DFT results

At the HSE06-D3(BJ)//r2SCAN+rVV10 level, the reaction O-H* + O-Zr(C5H5)(NMe2)2* → (O)2Zr(C5H5)(NMe2)* + HNMe2 (later ligand exchange; following O-H* + ZrCp(NMe2)3 → O-Zr(C5H5)(NMe2)2* + HNMe2; the grafted Zr is bonded to one O of the surface) on amorphous SiO2 with 4.1 OH per nm² (1.45 nm² cell) (remark: r2SCAN+rVV10 missed its lab check on barriers; one patch of a glass that a learned potential made) shows an energy barrier of 0.42 eV, an Ea,rev (from adsorbed products) of 0.80 eV and an energetic span of the reaction path, desorption included (largest rise from any state to a later one) of 0.52 eV.
At the rev-vdW-DF2//r2SCAN+rVV10 level, the etch step (*Si)SiBr3 + H2O(g) → *SiH + SiBr3(OH)(g) (H2O breaking the last Si-Si back bond) on slab of Si(111) whose top-layer atoms are each capped with one H (1.15 nm² supercell) (remark: r2SCAN+rVV10 missed its lab check on barriers) shows an activation energy from the adsorbed state of 1.79 eV, a barrier height relative to the separated reactants of 1.60 eV, an Ea,rev (from adsorbed products) of 2.31 eV and an overall reaction barrier, taken as the greatest climb from any state to a later one on the energy profile including desorption of 1.79 eV.